Computed values

formula & theory & remark & result \\
\hline
R-3m RbTmO2(0001) on Fd-3m CoAl2O4(111) & r2SCAN+rVV10 with HSE06 band edges & 4f levels left out & valence band step from CoAl$_2$O$_4$ to RbTmO$_2$ 2.16 eV; conduction band step from CoAl$_2$O$_4$ to RbTmO$_2$ 2.19 eV \\
In0.75Al0.25As/AlAs0.75Sb0.25 on InP(001) & HSE06 with spin–orbit coupling & - & conduction band step from In$_{0.75}$Al$_{0.25}$As to AlAs$_{0.75}$Sb$_{0.25}$ 0.537 eV; valence band step from AlAs$_{0.75}$Sb$_{0.25}$ to In$_{0.75}$Al$_{0.25}$As 0.0837 eV; calculated energy gap of In$_{0.75}$Al$_{0.25}$As 0.878 eV; calculated energy gap of AlAs$_{0.75}$Sb$_{0.25}$ 1.50 eV \\
In$_{0.25}$Al$_{0.75}$As$_{0.375}$P$_{0.625}$/ZnS$_{0.4375}$Te$_{0.5625}$ heterojunction on In$_{0.125}$Ga$_{0.875}$As(110) & HSE06 with spin–orbit coupling & - & valence band step from ZnS$_{0.4375}$Te$_{0.5625}$ to In$_{0.25}$Al$_{0.75}$As$_{0.375}$P$_{0.625}$ -0.134 eV; calculated energy gap of In$_{0.25}$Al$_{0.75}$As$_{0.375}$P$_{0.625}$ 1.99 eV; calculated energy gap of ZnS$_{0.4375}$Te$_{0.5625}$ 2.03 eV \\
Fm-3m Co2FeAl(110) on F-43m BeS(110) & r2SCAN+rVV10 with HSE06 band edges & this method failed a lab check: a barrier's change between two metals on one substrate & φ$_{Bn}$ 1.50 eV; φ$_{Bp}$ 2.58 eV \\